Calculations on AlSb2O6 (space group P321) with DFT-r2SCAN yield a plasma frequency of 2.21 eV, a v_F,rms of 3.58 ×10⁵ m/s, a ρ_0 × λ of 40.8 ×10⁻¹⁶ Ω m², a minimum unscreened plasma frequency of 1.72 eV, a maximum plasma frequency of 2.96 eV and a ρ × λ (best axis) of 24.0 ×10⁻¹⁶ Ω m².